Computed values

With HSE06, we obtain for a substitutional Tl impurity at the Ga site in LaPdGaAl (R3m) (site fraction 1/8) (remark: doubtful: it includes the strain energy of another functional's geometry) a substitution energy of 0.92 eV.
With r2SCAN-L, we obtain for a substitutional Bi impurity at the Zr site in ZrPdSi (Pnma) (site fraction 1/8) (remark: doubtful: it includes the strain energy of another functional's geometry) a substitution energy of 3.97 eV.
With HSE06, we obtain for a substitutional Ga impurity at the Li site in ilmenite-type LiNbO₃ (site fraction 1/8) a substitution energy of 3.80 eV.
Calculations on Al substituting for Ge (next to 2 Ge, 7 Si, 3 Ti and 2 Zr) in ZrTi3Ge3Si5 (P2) (1 in 9) with PET-OMAD-S (machine-learned potential) yield a substitution energy of 0.38 eV.
With PBEsol, we obtain for a substitutional In impurity at the Ag site (next to 10 Ag and 2 Pd) in Pd₂Ag₇ (P-31m) (site fraction 1/21) a substitution energy of -0.35 eV.
Calculations on a substitutional Sn impurity at the vanadium site in CV₂ (P-3m1) (site fraction 1/18) with vdW-DF-cx (remark: doubtful: it includes the strain energy of another functional's geometry) yield a substitution energy of 3.34 eV.
With HSE06, we obtain for a substitutional Mg impurity at the Nb site (11-fold site) in Nb₅Si₃ (Fmmm) (site fraction 1/20) (remark: doubtful) a substitution energy of 1.91 eV.
Calculations on a substitutional Hg impurity at the Zn site (site 2 of 2) in Zr₄NiZn₃ (P4/mmm) (site fraction 1/12) with HSE06 (remark: doubtful: the cells may differ in a second way, such as a distortion that only some of them made, so their differences needn't come from the stated change) yield a substitution energy of 0.08 eV.
Calculations on Li substituting for Cu in Ag5Cu (Amm2) (1 in 6) with LDA (remark: doubtful: it includes the strain energy of another functional's geometry) yield a substitution energy of -0.97 eV.
Calculations on Pb substituting for Zr (site 1 of 2) in Hf3Zr4TaN8 (R-3m) (1 in 8) with r2SCAN yield a substitution energy of 6.32 eV.
Calculations on a substitutional Sc impurity at the Ca site in SrCa₂Mg₉ (R-3m) (site fraction 1/8) with PET-OMat-S (machine-learned potential) yield a substitution energy of 0.61 eV.
With r2SCAN, we obtain for a substitutional Hf impurity at the In site (site 2 of 2) in In₂GaAs₃ (R3) (site fraction 1/8) a substitution energy of 0.44 eV.
Calculations on a substitutional Pd impurity at the Co site (next to 8 Si) in VCo₃Si₅ (I-4m2) (site fraction 1/12) with PBEsol yield a substitution energy of 0.40 eV.
With PBEsol, we obtain for a substitutional Al impurity at the In site in SrLa₂InN (P2/m) (site fraction 1/6) a substitution energy of 0.75 eV.
Calculations on Sn substituting for Ge (site 2 of 3) in LaYRh2Ge4 (C2/m) (1 in 16) with r2SCAN yield a substitution energy of 0.45 eV.
Calculations on a substitutional Al impurity at the Pd site in PdTe₂ (P-3m1) (site fraction 1/9) with PET-OMat-S (machine-learned potential) yield a substitution energy of 0.20 eV.